Calculated properties

Task: estimate the rev-vdW-DF2//r2SCAN+rVV10 result for the reaction O-H* + Ga(NMe2)3 → O-Ga(NMe2)2* + HNMe2 (first ligand exchange) on hydroxylated rutile SnO2(110) with 4.7 terminal OH and 4.7 bridging OH per nm² (surface supercell of 1.29 nm²) (remark: not checked against measurements; a structure isn't fully relaxed; charge probably enters the slab's conduction band, so it's sensitive to the k-mesh and method; sensitive to the slab's thickness).
Answer: best-site reaction energy including product desorption, from separated reactants to separated products (best of the sites found) -0.90 eV

Task: estimate the r2SCAN result for an O atom (bonded to 4 In; 2.68 Å from the defect) at an O vacancy (charge +2; the missing O was bonded to 2 In, 1 Ga and 1 Zn; nearest metals In at 2.0 Å, Ga at 2.1 Å, In at 2.6 Å, Zn at 2.8 Å and Zn at 3.2 Å) in amorphous In-Ga-Zn oxide (In:Ga:Zn = 3:1:2) (remark: such values missed their lab check; a learned potential made the glass; includes a lasting rearrangement of the glass).
Answer: ¹⁷O quadrupolar coupling constant C_Q 4.13 MHz and η (EFG) 0.13

Task: estimate the harmonic transition-state theory on optB88-vdW//rev-vdW-DF2 result for the reaction (CH3)3CNH2* → CH3C(CH2)(CH3)NH2* + H* on Mo(110) precovered with 2.3 acac per nm² (1.75 nm² cell, acac: acetylacetonate) (remark: the same calculation in rev-vdW-DF2 missed its lab check on clean surfaces' barriers; the layer has a lower arrangement that the search missed; any barrier to entering the layer is left out; may be too fast, as any rise to the separated fragments isn't counted).
Answer: log₁₀ of the reaction probability per gas-surface collision at 300 °C, without blocking by the layer -3.1

Task: estimate the r2SCAN result for an O atom (bonded to 3 In; 3.46 Å from the defect) at an O vacancy (charge 0; the missing O was bonded to 3 In and 1 Zn; nearest metals In at 1.8 Å, In at 2.0 Å, Zn at 2.5 Å, In at 2.7 Å and In at 3.5 Å) in amorphous indium-zinc oxide (1:3 In:Zn) (remark: not checked against measurements; a learned potential made the glass; it may ionize in a larger cell; with the core hole its sign may differ).
Answer: initial-state O 1s core-level shift (CLS) from the mean O binding energy in the defect-free film -0.48 eV and O 1s binding energy shift in the initial-state approximation, relative to the same atom without the defect 0.04 eV

Task: estimate the rev-vdW-DF2 result for the reaction Ni(iPr-amd)2* → Ni(CH3CH(CH2)NC(CH3)NCH(CH3)CH3)(iPr-amd)* + H* on Al/Ni-terminated NiAl(110) precovered with 8.5 H per nm² (1.64 nm² cell, iPr-amd: N,N'-diisopropylacetamidinate) (remark: the barrier may be too low, as DFT didn't follow the whole path).
Answer: abs(ν_imag) at the TS, rigid slab 999 cm-1, q_ads(TS), net Bader charge -1.41 e and ZPE correction to Ea,fwd -0.18 eV

Task: estimate the transition-state theory with Eckart tunneling on ωB97M-V//ωB97X-D3(BJ) result for the abstraction reaction SiCl(CH3)3 + O → SiCl(CH2)(CH3)2 + OH in the gas phase.
Answer: high-pressure-limit log₁₀(reaction efficiency per collision) at 100 °C -5.1, high-pressure-limit log₁₀(reaction efficiency per collision) at 200 °C -4.7, high-pressure-limit log₁₀(reaction efficiency per collision) at 300 °C -4.3 and high-pressure-limit log₁₀(reaction efficiency per collision) at 400 °C -4.1

Task: estimate the RPBE on rescaled rev-vdW-DF2 geometries result for Rh_Al in γ-TiAl(110) (Al termination, depth 2.7 Å) (4-atom cell indexing) (remark: the same calculation in rev-vdW-DF2 missed its lab check on pure metals).
Answer: substitution energy of Rh for Al relative to bulk Rh and bulk Al -0.67 eV and energy of segregation from the corresponding site 5.5 Å deep to this site (negative if favorable) -0.07 eV

Task: estimate the r2SCAN+rVV10 result for the ligand transfer F* + TiCl4 → Cl* + TiFCl3, which hands Cl to a top Hf atom (originally bonded to 5 F and 3 O) on fluorinated (-111)-oriented slab of monoclinic HfO2 with 18.3 × 10¹⁴ fluorine atoms per cm² (cell area 1.31 nm²) (remark: not checked against measurements; the starting site has a lower form; the surface is metastable, as it has a lower form).
Answer: energy of the most stable bound state found, relative to the separated reactants -1.16 eV

Q: What does r2SCAN on r2SCAN+rVV10 geometries give for a Si atom (in Cl5Si2; bonded to 3 Cl and Si) of the adsorbed product of the step Si-H* + Si2Cl6 → Si-Si(SiCl3)Cl2* + HCl (SiCl3 = trichlorosilyl) on H:Si0.5Ge0.5(100)-(2×1) with both atoms of every dimer singly H-terminated (surface concentration Γ = 0.82 nm⁻²) (remark: one random arrangement of the alloy; the product may have lower forms)?
A: The ground-state partial charge on Si from Bader analysis is 2.03 e, the final-state Bader charge of Si, including the core-hole charge is 1.35 e and the adsorbate Bader electron gain in the core-hole state (overstates charge transfer) is 0.35.

Task: estimate the HSE06 result for the complex formed by a Be substitutional on Si and a Be substitutional on Si (BeSi–BeSi) in 4H-SiC (4H polytype, charge -1, spin 1/2, on the hexagonal site of Si and the hexagonal site of Si, about C1 symmetry, nucleus: Be with 3 C at 1.73 to 1.89 Å, part of the defect, 2.17 Å from the atom with the most spin).
Answer: site-projected net spin of p character (PAW sphere) 0.033 electrons

Task: estimate the RPBE//rev-vdW-DF2 result for the surface reaction AlCl2(a) → AlCl(a) + Cl(a) on Rh(111) at a pre-existing AlCl coverage of 9.9 nm⁻² (A = 1.01 nm²) (remark: this method puts whole depositions too far uphill; an adsorbed state may be short-lived; the layer rearranges into a higher form than its reference, and a lower one may exist).
Answer: energy change of the surface reaction, each species adsorbed on its own 3.68 eV

Q: What does r2SCAN give for an O atom (neighbours In at 2.07 Å (which has 5 O), In at 2.15 Å (6 O), In at 2.18 Å (6 O); 2.62 Å from the defect) at an O vacancy holding one H (charge -1; as H on metal; the missing O was bonded to 4 In; nearest metals In at 1.7 Å, In at 2.4 Å, In at 2.4 Å, In at 2.8 Å and Zn at 3.4 Å) in amorphous In-Zn oxide (In:Zn = 5:1) (remark: not checked against measurements; a learned potential made the glass; metals trap two of the electrons, and in HSE06 such forms are almost never as stable as charge +1; without the cell's charged background, about 0.2 eV higher per unit of positive charge; with the core hole its sign may differ)?
A: The initial-state O 1s core-level shift (CLS) from the mean O binding energy in the defect-free film is -0.46 eV and the O 1s binding energy shift in the initial-state approximation, relative to the same atom without the defect is -0.48 eV.

Q: What does RPBE at r2SCAN's lattice give for Ge on In's site next to Si on In's site in bixbyite In2O3 in Ia-3 (charge +2, C1 symmetry, local vibrational mode: the highest of 5 found about its light atoms, mainly a stretch of O-Si) (remark: its lab check passed, but had no case like this)?
A: The harmonic vibrational wavenumber is 780 cm-1.

Task: estimate the r2SCAN+rVV10 result for a Ge atom (in C10H28GeO2SbSi2; bonded to 2 O and Sb, and to O of the surface) of the adsorbed product of the step O-Ge(OEt)3* + Sb(SiMe3)3 → O-Ge(OEt)2(Sb(SiMe3)2)* + SiMe3(OEt) (earlier: Ge(OEt)4 binds at O-H and loses OEt as EtOH) on α-cristobalite SiO2 (101) with silanol number αOH = 4.9 nm⁻² (single silanols) (surface concentration Γ = 0.61 nm⁻²) (remark: the product may have lower forms).
Answer: d(Ge–O) 1.80 angstrom, d(Ge–Sb) 2.60 angstrom, length of the Ge-O bond to the substrate 1.77 angstrom and z coordinate relative to the highest non-hydrogen atom of the slab without adsorbate 1.7 angstrom

Q: What does binary-encounter-Bethe (BEB) theory on G0W0 levels//ωB97X-D3(BJ) give for gaseous N2O (name: nitrous oxide) (remark: not checked against measurements)?
A: The electron-impact ionisation rate coefficient for Maxwellian electrons at kT = 2 eV is 2.6e-17 m³/s, the electron-impact ionisation rate coefficient for Maxwellian electrons at kT = 3 eV is 3.3e-16 m³/s, the electron-impact ionisation rate coefficient for Maxwellian electrons at kT = 5 eV is 3e-15 m³/s and the electron-impact ionisation rate coefficient for Maxwellian electrons at kT = 10 eV is 2.1e-14 m³/s.

Q: What does PBEsol on HSE06 geometries give for the complex formed by an In substitutional on Ga and a S substitutional on O (InGa–SO) in beta-Ga2O3 (charge +1, spin 1/2, on the O site with 3 Ga at a mean 1.91 Å and the Ga site with 6 O at a mean 2.00 Å, about C1 symmetry, nucleus: Ga with 4 O at 1.81 to 1.89 Å, 2.88 Å from the atom with the most spin) (remark: this charge is never the stable one; the isotropic part lacks core polarization)?
A: The A_iso(⁶⁹Ga) is -35.4 MHz and the Ga-69 dipolar hyperfine constant A_dip (A∥ = A_iso + 2A_dip) is -0.83 MHz.